{"compound": "Mo6NdTe8", "space_group": "R-3, No. 148", "method": "r²SCAN+rVV10", "signed spin polarisation of the current (majority +, minority −) [%]": 0.00, "Fermi velocity (RMS average) [10⁵ m/s]": 1.52, "smallest principal value of the plasma frequency tensor [eV]": 1.16, "ρλ figure of merit [10⁻¹⁶ Ω m²]": 51.9, "(ρλ)_min (best transport axis) [10⁻¹⁶ Ω m²]": 38.3, "resistivity times electron mean free path along the axis where the product is largest [10⁻¹⁶ Ω m²]": 63.0}
{"compound": "murchisite (Cr5S6)", "system": "(2-1-11) facet", "method": "r2SCAN meta-GGA", "γ_surf [J/m^2]": 0.8}